21H-SiC, -3% biaxial strain in the (0001) plane by r2SCAN -> energy relative to the unstrained structure 38.77 meV/atom, average in-plane stress (σ_xx + σ_yy)/2 (tensile > 0) -21.22 GPa
PbGe7SeTe7 (Cm), -4.5% uniaxial strain along [100], other dimensions held by HSE06 -> calculated VBM–CBM gap 0.60 eV
full-Heusler MnCo₂Al by r2SCAN -> spin polarisation of the electronic states near the Fermi level 21.35 %, maximum local spin moment 2.940 μB
Y₈CoAg₂ (C2/m, No. 12) by optPBE-vdW -> near-Fermi-level density of states (DOS, window half-width ≈ 0.4 eV) 1.021 states/eV per atom
ordered Mg₀.₂Hg₀.₂Zn₀.₆S (Imm2, No. 44) by PBEsol -> E_f -0.79 eV per atom
Sr₄Hf₃O₁₀ (I4/mmm, No. 139), at 10 GPa by PBEsol -> electron effective mass m* 0.46 m_0
NbVReMoB4 (Amm2) by r2SCAN -> cell parameter a 12.26 angstrom, b lattice parameter 3.152 angstrom, c-axis length 8.403 angstrom, volumetric mass density 9.599 g cm⁻³, average nearest-neighbor distance 2.053 angstrom, min. Re–1NN distance 2.274 angstrom
MgScBi (P4/nmm, No. 129) by HSE06 -> calculated VBM–CBM gap 0.00 eV